{"formula": "KNa2H2F", "sg": "Amm2, orthorhombic", "xc": "AM05", "remark": "doubtful: it includes the strain energy of another functional's geometry", "mixing enthalpy with respect to I4/mmm K3H2F and I4/mmm Na3H2F [meV/atom]": 35.16}
{"formula": "K2NaH2F", "sg": "Cmcm", "xc": "MS0", "mixing enthalpy with respect to I4/mmm K3H2F and I4/mmm Na3H2F [meV/atom]": 34.86}